Calculated properties

PET-OMat-S (machine-learned potential) gives rhombohedral ZnCrTe2 (R-3m, no. 166) (remark: not the ground state) a volume of 23.7 Å3/atom.
PBEsol predicts that PtPdSi (P-62m) has a volume of 14.2 Å3/atom.